Simulation summary

crystal	symmetry	case	theory	VBM depth below vacuum [eV]
(110) Ba2CaWO6 surface	I4/m	top layer half a plane of Ba, then O, from the bulk band edges	HSE06 hybrid DFT	4.92
(110) Al2S3 surface	I4_1/amd	top layer half a plane of Al, then Al3S6, from the bulk band edges	r2SCAN meta-GGA	6.22
(20-1) Sr2Cu(PO4)2 surface	C2/m	top layer Sr, then O, from the bulk band edges	HSE06 hybrid DFT	6.07
Ca3Al2As4	C2/c	(001) surface, ending in half a plane of Ca over Al, from the bulk band edges	HSE06 hybrid DFT	3.96